Simulation summary

| formula | case | theory | remark | energy change on moving the solute from its most stable bulk Rh site to the most stable segregation site (negative if bound) [eV] |
|---|---|---|---|---|
| Cl impurity in a Σ3 [1-10](112) symmetric tilt boundary of FCC Rh | boundary loaded with 1.41 solute atoms per nm² | RPBE | the same calculation in r2SCAN missed its lab check | -1.04 |